| compound | space group | theory | E$_{form}$ [eV per atom] |
|---|---|---|---|
| elpasolite Cs$_{2}$AgSbCl$_{6}$ | - | r2SCAN+rVV10 | -1.59 |
| Cd1 Cs1 In1 Te3 | C2/c | HSE06, corrected for spin-orbit coupling | -0.79 |